According to PBE+D3, a freestanding sheet of ordered In0.5Ga0.5S (two layers, turned 180°, S over In) (remark: doubtful) has an electron affinity of 4.83 eV.
At the r²SCAN level, ordered AlAs0.5P0.5 (P3m1) (3 + 3 superlattice) shows an average volume per atom of 21.7 A^3/atom.
According to r²SCAN, TaWSe2S2 (P-6m2) (2 + 2 superlattice) (remark: doubtful: it includes the strain energy of another functional's geometry) has a ΔHf of -0.92 eV per atom.
At the PBE+D3(BJ) level, a freestanding sheet of WS2 (tungsten disulphide) shows a ΔHf of -0.86 eV per atom.
According to PBEsol, WGeSi (I4mm) has a near-Fermi-level density of states (DOS, window half-width ≈ 0.4 eV) of 0.196 states/eV per atom.
At the PBE level, PtAg2Au2 (P2/m) (1 + 1 superlattice) shows a near-Fermi-level density of states (DOS, window half-width ≈ 0.4 eV) of 0.351 states/eV per atom.
At the PBEsol level, MgSc2O4 (I4/mmm) shows a computed band gap Eg of 2.46 eV.
At the PBEsol+D3(BJ) level, GeSSe (P3m1) shows a C44 of 14.99 GPa, a maximum zone-centre phonon frequency ω_max of the modelled cell of 354.9 cm-1 and a ν (Hill average) of 0.288.